{"compound": "bare wurtzite ZnO(10-10)", "system": "surface Zn atom (bonded to 4 O; 1.1 Å below the adsorbate-free surface's top heavy atom) beside the adsorbed product of the step AlMe2* → AlMe* + Me* (earlier: AlMe3 monomer dissociates at its bond to Me), coverage 0.75 per nm²", "method": "PBEsol ΔSCF on r²SCAN+rVV10 geometries", "remark": "its lab check passed, but had no case like this; its calibration, in a metal, may not carry over; the product may have lower forms", "Zn 2p3/2 binding energy (referenced to the vacuum level of the adsorbate-free surface, calibrated to one measured line) [eV]": 1026.43}